AlInO2 (space group I4mm) was studied in hybrid DFT (HSE06), where its computed band gap equals 3.40 eV.